DFT results

* Sr2AgWO6 (space group C2/m): r2SCAN elastic modulus c11 155 GPa, elastic modulus c12 69.2 GPa, elastic modulus c13 74.1 GPa, elastic modulus c22 206 GPa, elastic modulus c23 110 GPa, elastic modulus c33 225 GPa
* Sc2TiO5 (space group Cmc21): r2SCAN elastic modulus c11 288 GPa, elastic modulus c12 143 GPa, elastic modulus c13 110 GPa, elastic modulus c22 292 GPa, elastic modulus c23 96.0 GPa, elastic modulus c33 282 GPa
* Y2AuSi (space group Amm2): r2SCAN elastic modulus c11 145 GPa, elastic modulus c12 70.6 GPa, elastic modulus c13 59.2 GPa, elastic modulus c22 134 GPa, elastic modulus c23 51.4 GPa, elastic modulus c33 162 GPa
* PdTeO4 (space group P21/c): r2SCAN elastic modulus c46 -44.7 GPa